Simulation summary

At the DFT-r2SCAN level, interstitial Cr in TiB2 (P6/mmm) shows a net Bader charge of chromium of 0.23 e, an atomic magnetic moment of chromium of 0 μ_B, a defect relaxation volume of 17.1 Å³, a d_min(Cr-Ti) of 1.76 angstrom and a d_min(Cr-B) of 1.97 angstrom.
According to DFT-r2SCAN, the point defect Cr_{Al} in Al3Ti (I4/mmm, #139) (most stable of the symmetry-inequivalent sites) has a net Bader charge of chromium of -0.32 e, an atomic magnetic moment of chromium of 3.05 μ_B, a defect relaxation volume of 0.8 Å³, a d_min(Cr-Al) of 2.69 angstrom and a d_min(Cr-Ti) of 2.86 angstrom.